ωB97X-D3(BJ) gives the gas-phase ligand exchange PtHF5 + SiH4 → PtH2F4 + SiH3F a Pt-H distance (new bond in the first product) of 2.15 Å, a Pt-H Mayer bond order (new bond in the first product) of 0.00, a Hirshfeld charge on the Pt in the first product of 0.69 e, a Si-F distance (new bond in the second product) of 1.61 Å, a Si-F Mayer bond order (new bond in the second product) of 1.06 and a Hirshfeld charge on the Si in the second product of 0.43 e.